Calculated properties

formula; space group; case; theory; result; expt.
GeNiSi; F-43m, No. 216; -; GGA-PBEsol; "density 6.232 g/cm³; mean distance to the nearest neighbour 2.398 Å; lattice constant a 5.539 Å; mean distance from the Ge site to its 4 nearest neighbours 2.398 Å"; -
AlB5N3As3; C2, No. 5; -; PBE+D3(BJ); "density 3.049 g/cm³; mean distance to the nearest neighbour 1.635 Å; lattice constant a 8.498 Å; lattice constant b 4.894 Å; lattice constant c 9.232 Å; β of the conventional cell 99.36 °"; -
InTe; R3m, No. 160; -; PBE+D3(BJ); "density 5.723 g/cm³; mean distance to the nearest neighbour 2.825 Å; lattice constant a 4.323 Å; lattice constant c 26.07 Å; mean distance from the Te site to its 3 nearest neighbours 2.861 Å"; InTe (I4/mcm): density = 6.29 g/cm³ (298 K)
LiLaH2F2; R3m, No. 160; under 8 GPa; GGA-PBEsol; "density 4.854 g/cm³; mean distance to the nearest neighbour 1.974 Å; mean distance from the La site to its 8 nearest neighbours 2.314 Å"; -